First-principles data

Formula & Space group & System & Theory & Remark & Highest optical phonon frequency at Γ [cm^-1] \\
\hline
NaCaAt$_3$ & No. 194 & - & PET-MAD-S 1.6 (machine-learned potential) & without LO-TO splitting & 217 \\
GaAlP$_2$ (gallium aluminum phosphide) & No. 115 & (001) plane strained biaxially by +1% & DFT-PBEsol & without LO-TO splitting & 430 \\
MgBePH & No. 156 & - & DFT-PBEsol & without LO-TO splitting & 1495 \\
Cs$_2$CdH$_4$ (cesium cadmium hydride) & No. 139 & - & WC & without LO-TO splitting & 1087 \\
MgHf$_3$N$_4$ (magnesium hafnium nitride) & No. 221 & - & DFT (LDA) & without LO-TO splitting & 562 \\
RuCo$_2$Ag intermetallic & No. 156 & under an applied pressure of 3 GPa & PET-OMat-S (machine-learned potential) & without LO-TO splitting & 286 \\
PtAl$_5$ intermetallic & No. 140 & - & DFT-PBEsol & without LO-TO splitting & 455 \\
Ga$_3$Al$_2$N$_4$P & No. 8 & (010) plane strained biaxially by -2% & DFT (r2SCAN) & without LO-TO splitting & 731 \\